At the r2SCAN level, the point defect V_N^{0} in Sr4TiN4 in P-1 (remark: unsure) shows a change in total supercell magnetisation on introducing a vacancy of 0.00 μ_B.
According to r2SCAN+rVV10, the point defect V_Te^{0} in AgGaSnTe4 in I-4 has a change in total supercell magnetisation on introducing a vacancy of 0.00 μ_B.
According to r2SCAN, a neutral Al vacancy in YAlC in Cmcm has a change in total supercell magnetisation on introducing a vacancy of 0.00 μ_B.
At the r2SCAN level, the point defect V_W^{0} in dipotassium ditungstate in P21/c shows a change in total supercell magnetisation on introducing a vacancy of 2 μ_B.
According to r2SCAN+U, the point defect V_O^{0} in MgFeCrO4 in P4122 has a change in total supercell magnetisation on introducing a vacancy of -2 μ_B.
According to r2SCAN, the point defect V_Cr^{0} in Y2FeCrO6 in P21/c has a change in total supercell magnetisation on introducing a vacancy of 2 μ_B.
At the r2SCAN level, the point defect V_S^{0} in Ta2Ni3S8 in Pbam shows a change in total supercell magnetisation on introducing a vacancy of 0.00 μ_B.
At the r2SCAN level, a neutral O vacancy in SrRhO3 in Pnma shows a change in total supercell magnetisation on introducing a vacancy of -0.01 μ_B.
At the r2SCAN level, the point defect V_O^{0} in CaPdO2 in C2/m shows a change in total supercell magnetisation on introducing a vacancy of 0.00 μ_B.
At the r2SCAN+U level, the point defect Va_Ti^{0} in LiTiVO4 in P4322 shows a change in total supercell magnetisation on introducing a vacancy of 0.00 μ_B.
At the r2SCAN level, a neutral S vacancy in CaTm2S4 in Pnma (remark: 4f moments left out) shows a change in total supercell magnetisation on introducing a vacancy of 0.94 μ_B.
According to r2SCAN, a neutral O vacancy in BiAlTeO6 in P312 has a change in total supercell magnetisation on introducing a vacancy of 0.00 μ_B.
At the r2SCAN level, the point defect V_O^{0} in O3-NaScO2 shows a change in total supercell magnetisation on introducing a vacancy of 0.00 μ_B.
At the r2SCAN level, the point defect V_Zn^{0} in LaAu3Zn2 in P6/mmm shows a change in total supercell magnetisation on introducing a vacancy of 0.00 μ_B.
At the HSE06 level, the point defect V_Se^{0} in Zn5SeS4 in I-4m2 shows a change in total supercell magnetisation on introducing a vacancy of 0.00 μ_B.
According to r2SCAN, the point defect V_O^{0} in bixbyite lutetium(III) oxide has a change in total supercell magnetisation on introducing a vacancy of 0.00 μ_B.